Simulation summary

Sn$_{4}$H$_{8}$N$_{2}$S$_{2}$ [C2/c] by DFT-HSE06 -> electron effective mass 0.65 mₑ